Calculated properties

* Ga3Al2P2Sb3 in R3m, +1% equibiaxial strain in (0001): DFT (r2SCAN) lowest optical phonon at the zone centre (negative if imaginary) 38.33 cm⁻¹
* GdCuO2 in P63/mmc, -1% equibiaxial strain in (0001): hybrid DFT (HSE06) lowest optical phonon at the zone centre (negative if imaginary) 31.39 cm⁻¹
* CsRb2VO4 in I-42m, at p = 2.5 GPa: DFT (PBEsol) lowest optical phonon at the zone centre (negative if imaginary) 33.83 cm⁻¹, mean electronic relative permittivity 3.092, long-wavelength refractive index (mean over directions) 1.758, birefringence (extraordinary less ordinary index) 0.004
* B2NP in Pmn21, uniaxial strain ε = -1.5% along [010]: DFT (PBEsol) lowest optical phonon at the zone centre (negative if imaginary) 206.6 cm⁻¹, mean lattice thermal conductivity at 300 K 81.13 W/(m K), mean lattice thermal conductivity at 300 K with a single isotope of each element 86.01 W/(m K)
* AuBiS2 in R-3m, +1.5% biaxial strain in the (0001) plane: DFT-LDA lowest optical phonon at the zone centre (negative if imaginary) 44.62 cm⁻¹
* MgSc2Zr in P4/mmm: hybrid DFT (HSE06) lowest optical phonon at the zone centre (negative if imaginary) 145.6 cm⁻¹
* Mg2Ni4AsP3 in Amm2: MACE-MPA-0 (machine-learned potential) lowest optical phonon at the zone centre (negative if imaginary) 36.20 cm⁻¹
* NbRh in P2/m, at 6 GPa: PET-OMat-S (machine-learned potential) lowest optical phonon at the zone centre (negative if imaginary) 88.56 cm⁻¹
* LaRu in P63/mmc: hybrid DFT (HSE06) lowest optical phonon at the zone centre (negative if imaginary) 58.01 cm⁻¹
* Zn2Ga2O5 in R3m, +3% biaxial strain in (10-10), no Poisson relaxation: MACE-MPA-0 (machine-learned potential) lowest optical phonon at the zone centre (negative if imaginary) 48.91 cm⁻¹
* GdIr2Ga2 in I4/mmm: DFT (PBEsol) lowest optical phonon at the zone centre (negative if imaginary) 75.79 cm⁻¹
* V2Mn3Si in R-3m: SevenNet-l3i5 (machine-learned potential) lowest optical phonon at the zone centre (negative if imaginary) 77.30 cm⁻¹
* Ni5SiAs in P4/mmm, uniaxial strain ε = +0.5% along [001]: PET-OMat-S (machine-learned potential) lowest optical phonon at the zone centre (negative if imaginary) 137.5 cm⁻¹
* Pt2CuZn in Pmm2: DFT (PBEsol) lowest optical phonon at the zone centre (negative if imaginary) 84.50 cm⁻¹, electron-phonon coupling constant λ 0.178, electrons' mean free path at 300 K 18.47 nm
* Sn5S4Se in R-3m, using the Pb5S4Se cell parameters: DFT (PBEsol) lowest optical phonon at the zone centre (negative if imaginary) -77.09 cm⁻¹
* CoGe2 (cobalt digermanide) in Pnnm: HSE12s lowest optical phonon at the zone centre (negative if imaginary) 83.89 cm⁻¹
* Ba3Zn2Sb4 in C2/m: DFT (PBEsol) lowest optical phonon at the zone centre (negative if imaginary) 47.44 cm⁻¹
* TaP in I41md, -2.4% uniaxial strain along [110]: SG4 lowest optical phonon at the zone centre (negative if imaginary) 145.3 cm⁻¹
* Ag4SrAs2 in R-3m: DFT (r2SCAN) lowest optical phonon at the zone centre (negative if imaginary) 39.87 cm⁻¹
* Sr2PtH4 in I4/mmm: DFT (PBEsol) lowest optical phonon at the zone centre (negative if imaginary) 86.01 cm⁻¹, mean electronic relative permittivity 9.992, long-wavelength refractive index (mean over directions) 3.161
* BaSrSTe in R3m: DFT (PBEsol) lowest optical phonon at the zone centre (negative if imaginary) 80.74 cm⁻¹, mean electronic relative permittivity 5.787, long-wavelength refractive index (mean over directions) 2.406, birefringence (extraordinary less ordinary index) -0.022
* HfPb2GeO8 in Cmm2: DFT (r2SCAN) lowest optical phonon at the zone centre (negative if imaginary) 70.24 cm⁻¹, mean lattice thermal conductivity at 300 K 12.30 W/(m K), mean lattice thermal conductivity at 300 K with a single isotope of each element 12.35 W/(m K)
* AuSi2P3 in Imm2: DFT (PBEsol) lowest optical phonon at the zone centre (negative if imaginary) 41.95 cm⁻¹
* CdZn3O4 in R3m, -0.8% equibiaxial strain in (11-20): SevenNet-l3i5 (machine-learned potential) lowest optical phonon at the zone centre (negative if imaginary) 44.19 cm⁻¹
* TiPtAu2 in P4/mmm: hybrid DFT (HSE06) lowest optical phonon at the zone centre (negative if imaginary) 83.98 cm⁻¹
* HfAu4 in I4/m, +1% uniaxial deformation along [001], cell otherwise fixed: DFT (r2SCAN) lowest optical phonon at the zone centre (negative if imaginary) 68.95 cm⁻¹
* Hf2NbGa in P4/mmm: PET-OMAD-S (machine-learned potential) lowest optical phonon at the zone centre (negative if imaginary) 90.85 cm⁻¹
* SrRuRhP2 in I-4m2: DFT (PBEsol) lowest optical phonon at the zone centre (negative if imaginary) 95.58 cm⁻¹, resistivity from phonons at 300 K (in the basal plane) 29.39 μΩ cm, resistivity from phonons at 300 K (along c) 47.73 μΩ cm, electron-phonon coupling constant λ 0.415, electrons' mean free path at 300 K 5.843 nm
* Cu7Te in Fm-3m: PET-MAD-S 1.6 (machine-learned potential) lowest optical phonon at the zone centre (negative if imaginary) 75.22 cm⁻¹
* CsK2Rb2F5 in C2/m, uniaxial strain ε = -2% along [001]: DFT (PBEsol) lowest optical phonon at the zone centre (negative if imaginary) 49.14 cm⁻¹, mean electronic relative permittivity 2.181, long-wavelength refractive index (mean over directions) 1.477
* Pb3Ge11 in R3m: PET-OMAD-S (machine-learned potential) (remark: metallic, and in good metals electrons carry most of the heat; the lattice part leaves out scattering by electrons, so may be too high) lowest optical phonon at the zone centre (negative if imaginary) 19.11 cm⁻¹, mean lattice thermal conductivity at 300 K 3.460 W/(m K), lattice thermal conductivity across the c axis at 300 K 4.270 W/(m K), lattice thermal conductivity along the c axis at 300 K 1.840 W/(m K), mean lattice thermal conductivity at 300 K with a single isotope of each element 3.607 W/(m K)
* RbKSb2S4 in C2: MACE-MPA-0 (machine-learned potential) lowest optical phonon at the zone centre (negative if imaginary) 19.18 cm⁻¹